Task: estimate the DFT-HSE06 result for an added C atom (bonded to 1 O at 1.41 Å, 2 N at 1.53 to 1.55 Å and 1 C at 1.58 Å; 0.9 Å into the 4H-SiC from the interface) at C on Si's site (charge 0; 0.9 Å into the 4H-SiC from the interface) in a stack of nitrided 4H-SiC(11-20)/SiO2 stack (remark: one small model of the interface).
Answer: ground-state intrinsic atomic orbital (IAO) charge on the carbon atom 0.46 e